Computed values

Re<sub>2</sub>O<sub>5</sub> (rhenium pentoxide) (Cmmm) by DFT (r2SCAN) → calculated band gap 0.0 eV
TlTa<sub>2</sub>Se<sub>4</sub> (Imm2) by DFT (r2SCAN) → density 8.21 g/cm³, cohesive energy 4.90 eV/atom, states at Fermi level 0.37 per eV per atom
Sc<sub>3</sub>SnB (Pm-3m) by r²SCAN+rVV10 → energy of formation -0.7 eV per atom
Ba<sub>2</sub>MnZnSb<sub>2</sub>F<sub>2</sub> (P-4m2) by hybrid DFT (HSE06) → calculated band gap 1.4 eV
Sr<sub>2</sub>TaTcO<sub>6</sub> (Fm-3m) by DFT (PBEsol) → volume 13 Å³ per atom
NaAgF4 (I4/mcm) by r²SCAN, of the electrons alone, at long wavelengths → refractive index 1.637, birefringence 0.079
CaTa<sub>2</sub>O<sub>6</sub> (calcium metatantalate) (Pm-3) by DFT (r2SCAN) → calculated Kane energy of the transition across the least direct gap 0.16 eV
KMgSb (P4/nmm) by a calculation of effective masses (r²SCAN on HSE06's structure, without spin-orbit coupling) → hole mass in the lightest direction 0.42 mₑ, holes' distance to the next band at their edge 0.00 eV, electrons' least distance to the next band, among the states near their edge 0.18 eV, holes' least distance to the next band, among the states near their edge 0.00 eV, mean mass of the heavier carrier in r2SCAN 0.64 mₑ